First-principles data

[r2SCAN] PtBiAs (space group P213): computed Eg = 0.00 eV
[r2SCAN] Ba4Sr3Ca2 (space group C2/m), (110) surface, 12.5 Å film: γ_surf = 0.39 J m-2
[PBEsol] BaLa8Ir4 (space group No. 2), neutral missing Ir atom (VIr) (site 1 of 2), 26-atom cell: density of states within about 0.4 eV of the Fermi energy = 1.080 states/eV per atom
[r2SCAN] La2AgCu3Al4 (space group No. 115), neutral Cu-on-Al antisite defect (CuAl) (site 3 of 3), 30-atom cell: average displacement of first-nearest-neighbor atoms away from the defect site = -0.014 Å, greatest distance moved by any host atom = 0.084 Å
[r2SCAN+SOC] SrMgPdZn (space group No. 160): density of states within about 0.4 eV of the Fermi energy = 0.474 states/eV per atom
[PBEsol] Sr2Fe2OS2F2 (space group I4/mmm), neutral O interstitial, 36-atom cell: density of states within about 0.4 eV of the Fermi energy = 0.409 states/eV per atom, spin polarisation in the vicinity of the Fermi level = -18.79 %, maximum atom-resolved spin moment = 2.985 Bohr magnetons
[HISS] NaRuBi2O6 (space group No. 14), (001)-oriented surface, 8.0 Å film (remark: not the ground state): maximum atom-resolved spin moment = 1.673 Bohr magnetons
[PBEsol] CuGaTi2O6 (space group No. 146), Co at the Cu position (CoCu), 1 in 4: total spin magnetic moment of the cell = 2 Bohr magnetons, maximum atom-resolved spin moment = 1.940 Bohr magnetons
[r2SCAN+rVV10] HfCo4Ge6 (space group I-42m): density of states within about 0.4 eV of the Fermi energy = 0.484 states/eV per atom
[r2SCAN+SOC] ZrZn3 (space group No. 194): density of states within about 0.4 eV of the Fermi energy = 0.375 states/eV per atom
[r2SCAN] TiPd4 (space group No. 87), (110)-oriented surface, 13.1 Å film: computed Eg = 0.00 eV
[DSH] MgZnMo2N4 (space group No. 164): computed width of the largest electronic gap close to EF = 1.300 eV, computed E_gap (HOMO-LUMO) = 1.300 eV
[optB88-vdW] CrRuIrGa, (110)-oriented film, about 10 Å thick (remark: not the ground state): E_vac − EF = 4.78 eV
[HSE06] Tl2SeBr6 (space group No. 87): computed minimum direct energy gap = 2.929 eV
[HSE06] Ti3GeO8 (space group P-4m2), neutral Ge vacancy, 48-atom cell: computed E_gap (HOMO-LUMO) = 1.465 eV, total spin magnetic moment of the cell = 4 Bohr magnetons, maximum atom-resolved spin moment = 0.817 Bohr magnetons
[PBEsol+D3] La2OS2 (space group No. 36), (010)-oriented surface, 22.9 Å film: E_vac − E_VBM = 4.43 eV
[PBEsol] TiVO4 (space group No. 29), Fe at the vanadium position (Fe_V), 1 in 8 (remark: doubtful: the moment doesn't fit the electron count, so bands are partly filled on this k-mesh): computed width of the largest electronic gap close to EF = 0.916 eV, computed E_gap (HOMO-LUMO) = 0.000 eV
[HSE06] MgAuZn2 (space group No. 139), (100)-oriented surface, 4.0 Å film (remark: doubtful): E_vac − EF = 3.63 eV
[MS-B86bl] Ga2PAs (space group P21/m), (010) surface, 5.9 Å film: E_vac − E_VBM = 4.86 eV
[r2SCAN+SOC] SrAg2GeS4 (space group No. 23): direction-averaged hole mass mh (harmonic mean) = 0.449 m0
[SG4] WMoO6 (space group No. 6), free-standing 2D crystal, 2 layers (remark: doubtful): E_vac − E_VBM = 7.56 eV
[r2SCAN+rVV10] AgCuNiSn (space group No. 40): heat of formation = 0.03 eV per atom
[MS1] TaAu2Cu (space group No. 123), (110)-oriented surface, 8.2 Å film: computed Eg = 0.00 eV
[SevenNet-l3i5 (machine-learned potential)] A15 Nb3Ge, Sc at the Ge position (ScGe), 1 in 8: substitution energy = 1.69 eV
[r2SCAN+SOC] TiIrGe (space group No. 187), (11-20)-oriented surface, 4.2 Å film (remark: doubtful: it includes the strain energy of another functional's geometry): γ_surf = 1.92 J m-2
[PBEsol] ZrTaC2 (space group No. 129), (100)-oriented surface, 4.8 Å film: γ_surf = 3.62 J m-2
[PBEsol] KBa3Ru2O9 (space group No. 164), P at the O position (PO) (5-fold site), 1 in 18 (remark: not the ground state; doubtful: the cell isn't fully relaxed): density of states within about 0.4 eV of the Fermi energy = 0.492 states/eV per atom, spin polarisation in the vicinity of the Fermi level = 8.54 %, total spin magnetic moment of the cell = 1.812 Bohr magnetons, maximum atom-resolved spin moment = 1.165 Bohr magnetons
[r2SCAN+rVV10] CaCrF6 (space group R-3), neutral F vacancy, 32-atom cell: total spin magnetic moment of the cell = 9 Bohr magnetons, maximum atom-resolved spin moment = 2.240 Bohr magnetons
[HSE06] BeAg2SnTe2S2 (space group No. 5): ΔH_mix relative to BeAg2SnS4 (I-4) and BeAg2SnTe4 (I-4) = 32.62 meV atom⁻¹
[r2SCAN] YNi2SiP (space group No. 107): a = 3.885 Å, length of lattice vector c = 9.457 Å, theoretical density = 6.174 g/cm3, average nearest-neighbor distance ⟨dNN⟩ = 2.417 Å, shortest nearest-neighbor distance = 2.275 Å
[BEEF-vdW] monoclinic Y2C3N6 (space group C2/m, No. 12), substitutional Mn impurity at the Y site, 25% Mn-doped: computed width of the largest electronic gap close to EF = 0.686 eV, computed E_gap (HOMO-LUMO) = 0.000 eV
[HSE06] Rb2NaP (space group No. 194), neutral missing P atom (VP), 32-atom cell: computed width of the largest electronic gap close to EF = 0.366 eV, computed E_gap (HOMO-LUMO) = 0.000 eV